Computed values

[PBEsol on HSE06 geometries] m-zirconium(IV) oxide, Ru_Zr, charge 0, spin 1, about C1 symmetry, nucleus: Zr with 7 O at 2.05 to 2.26 Å, 3.17 Å from the atom with the most spin (remark: hardly checked against measurements for such a metal; the isotropic part lacks core polarization): ⁹¹Zr dipolar hyperfine term T (A∥ = a_iso + 2T) = -1.22 MHz